Calculated properties

1. TaCl2I2 in Immm, applied [010]–[100] shear of +4.5%: PBE0@PBE theoretical band gap 2.62 eV
2. zinc mercury iodide ZnHgI4 in P-4m2: HSE06@PBE theoretical band gap 2.48 eV
3. sulfur (S) in P3121, +2.4% equibiaxial strain in (11-20): r2SCAN+D4 theoretical band gap 1.92 eV; vs expt.: unstrained S (native sulfur, Fddd): band gap = 2.6 eV (approximate)
4. monoclinic hafnium oxide in P21/c: PBEsol theoretical band gap 4.04 eV; vs expt.: band gap = 6.0 eV (monoclinic, approximate)
5. hafnium titanium tin oxide HfTi2SnO8 in Imm2: PBEsol theoretical band gap 1.74 eV
6. LaBiAl2O6 in R32, +1.12% shear strain between [1-100] and [0001]: HSE06 (remark: doubtful: the cells may differ in a second way, such as a distortion that only some of them made, so their differences needn't come from the stated change) theoretical band gap 4.05 eV
7. GeBi3SbS7 in P3m1: r2SCAN theoretical band gap 0.76 eV
8. B1 potassium fluoride: r2SCAN theoretical band gap 6.91 eV; vs expt.: band gap = 10.9 eV
9. Nb-Co-Pt compound NbCo2Pt in P4/mmm, +2% axial strain in the [110] direction: LDA theoretical band gap 0.00 eV
10. Sb4SeTe5 in P1, +3% equibiaxial strain in (100): HSE06@PBE theoretical band gap 0.46 eV
11. HfTiN2 in P4/mmm, at 4 GPa: SCAN theoretical band gap 0.00 eV
12. zirconium aluminum carbide Zr2Al3C4 in P63/mmc, -1% equibiaxial strain in (11-20): PBE theoretical band gap 0.00 eV